First-principles data

We ran transition-state theory on ωB97M-V//r2SCAN+rVV10 on the reaction Ru(chd)(CO)2* + H2 → RuH(CO)2(chd·H)* (and then RuC8H10O2 leaves to the gas) on amorphous HfO<sub>2</sub> with 6.7 OH/nm² after Ru(chd)(CO)<sub>3</sub> → Ru(chd)(CO)<sub>2</sub>* + CO (surface cell area 1.19 nm², p = 10 Pa) (remark: not checked against measurements; a higher saddle may lie on the way; a lower path may exist; one patch of a glass that a learned potential made) and found that its log10(k/s⁻¹) from the adsorbed state at 250 °C is 3.7.